Computed values

| Crystal | Symmetry | System | Functional | Electron affinity χ [eV] |
|---|---|---|---|---|
| Al2AsBi (110) surface | I-42d, No. 122 | 4.3 Å thin film | DFT-LDA | 3.74 |
| CrTl2NaCl6 (10-10) surface | P-3m1, No. 164 | 17.9 Å thin film | HSE12s | 3.44 |
| YAsSe | Pnma | (010) surface, 3.9 Å film | DFT (PBEsol) | 4.97 |
| CdO (0001) surface | P6_3/mmc, No. 194 | 7.1 Å thin film | r2SCAN meta-GGA | 4.61 |
| BiLuO4 (100) surface | P2_1/c, No. 14 | 7.6 Å thin film | r2SCAN meta-GGA | 4.89 |
| GaInSb2 (010) surface | Pmn2_1, No. 31 | 18.0 Å thin film | r2SCAN meta-GGA | 4.07 |
| VTe2H | R3m, No. 160 | nanosheet, N = 3 layers | TASK | 3.80 |
| HfCuNS (11-20) surface | R-3m, No. 166 | 3.6 Å thin film | r2SCAN meta-GGA | 4.24 |